Calculated properties

Calculations on a surface Pd atom (bonded to 9 Pd, and to Cl and Mo of the adsorbate; 0.1 Å above the adsorbate-free surface's top heavy atom) beside the adsorbed product of the step MoO2Cl2 → MoO2Cl* + Cl* on Pd(111) (clean surface) (at a coverage of 0.95/nm²) with r2SCAN ΔSCF on r2SCAN+rVV10 geometries (remark: its lab check passed, but had no case like this; the product may have lower forms) yield a core-level Pd 3d5/2 binding energy (from the Fermi level, calibrated to one measured line) of 335.26 eV, a core-level Pd 3d5/2 binding-energy shift (relative to the substrate's own line) of 0.17 eV, an initial-state part of the Pd 3d5/2 shift (relative to the substrate's own line) of -0.06 eV and a final-state (screening) part of the Pd 3d5/2 shift (relative to the substrate's own line) of 0.23 eV.